First-principles data

compound; symmetry; case; theory; E_vac − E_VBM [eV]
CuSbSe(010); #62; slab thickness = 6.1 Å; DFT (PBEsol); 4.83
MgSeO4(100); #82; slab thickness = 8.1 Å; N12-SX; 10.15
Cu2ZnI4; I-42m; (101) surface, 21.3 Å film; DFT (PBEsol); 5.20
Zn3MgTe4; -; film with its surfaces parallel to the (11-20) planes, roughly 11 Å in thickness, outermost Te sites occupied by O; HISS; 5.96
Ag2Ga2SSe3; C2; (100) surface, 10.9 Å film; r2SCAN+D3(BJ); 6.34
VRbO3(010); #57; slab thickness = 5.7 Å; mBEEF; 6.62
NaCsPo(100); #129; slab thickness = 13.4 Å; DFT (PBEsol); 3.77
Rb2NaP; P63/mmc; (10-10) surface, 13.7 Å film; hybrid DFT (HSE06); 2.36
MoW3S4Te4; #8; freestanding sheet, thickness of 2 layers; DFT (LDA); 5.27
InAgS2(100); #31; slab thickness = 8.2 Å; r2SCAN+D4; 6.01
GaIn2As2Sb(100); #119; slab thickness = 10.7 Å; optB86b-vdW; 4.66
YSc2In2N5; I4/mmm; (110) surface, 7.0 Å film; DFT (r2SCAN); 3.90
ReMoS4; #8; freestanding sheet, layer number N = 1; r2SCAN+D3(BJ); 4.89
U2N2Te; I4/mmm; (101) surface, 3.7 Å film; HSEsol; 3.03
CaSrGe(100); #129; slab thickness = 22.0 Å; LAK; 2.97
AcZnPO; P4/nmm; (100) surface, 14.3 Å film; mBEEF; 4.05